Task: estimate the PBEsol+D3(BJ) result for a (100)-oriented film of Au-In-Bi compound AuIn8Bi2 (about 8 Å thick (on the ordered crystal's own axes), with Sn for the outermost In).
Answer: work function 4.15 eV

Q: What does HSE give for a neutral missing silver atom (v_Ag) in Au-Ag-Sn compound Au9Ag2Sn (P4/mmm) (24-atom cell, from the pure elements) (remark: doubtful: it includes the strain energy of another functional's geometry)?
A: The formation energy is 0.77 eV.